| Crystal | System | Functional | Remark | Result |
|---|---|---|---|---|
| non-crystalline AlF₃ | top Al atom (originally bonded to 5 F) carrying 1 HCOO (the surface has 1 F fewer), 1.39 nm² surface cell | r2SCAN+rVV10 | one site of one small amorphous model | Bader partial charge on the aluminum atom 2.64 e; overall QTAIM (Bader) charge of the ligands -0.85 e; Δz of the Al atom (positive outward) 0.11 Å; shortest Al–surface bond length 1.81 Å; remaining back-bond count of the Al atom to the surface 3 |
| a-Al₂O₃ with 7.2 F/nm² | top Al atom (originally bonded to 2 O and 2 F) carrying 2 PMe3, 1.11 nm² surface cell | r2SCAN+rVV10 | a state may be metastable; crowded by its periodic images; one patch of a glass that a learned potential made; the surface is metastable, as it has a lower form | Bader partial charge on the aluminum atom 2.50 e; overall QTAIM (Bader) charge of the ligands 0.20 e; Δz of the Al atom (positive outward) 0.29 Å; shortest Al–surface bond length 1.79 Å; remaining back-bond count of the Al atom to the surface 2 |
| Al on Mo's site in a stack of monoclinic HfO2(010) between Mo(110) electrodes with 5.6 more O per nm² | in the electrode's outer plane at interface 1, at a site bonded to 9 Mo + 2 O, 9.4×10¹³ per cm² | HSE | one site in one model | QTAIM atomic charge of Al 1.70 e |
| Al on N's site in a stack of monoclinic HfO2(010) between TiN(001) electrodes | 2.4 Å from the electrode's outer plane at interface 1, at a site bonded to 5 Ti, 9.4×10¹³ per cm² | HSE | one site in one model; the defect moves or rebonds away from this site | QTAIM atomic charge of Al 2.52 e |
| clean GaAs(111)A-(2×2) surface | neutral Al atom on Ga's site, 1.66 nm² surface cell | r2SCAN+rVV10 | - | Bader charge of the Al atom (in the top atomic layer) 1.92 e; Bader charge of the Al atom (in the third atomic layer) 2.07 e; Bader charge of the Al atom (in the fifth atomic layer) 2.11 e |